Computed values

* solid Os(cod)(C7H5F3) (C7H5F3 has SMILES FC(F)(F)c1ccccc1), P212121 molecular solid, Z(prim) = 4, packing assumed isostructural with the Ru analogue (hypothetical): rev-vdW-DF2 mean Os-C bond length 2.217 Å, shortest intermolecular C-H contact 2.50 Å, shortest intermolecular H-H contact 2.17 Å, shortest intermolecular F-H contact 2.50 Å, shortest intermolecular Os-C contact 4.25 Å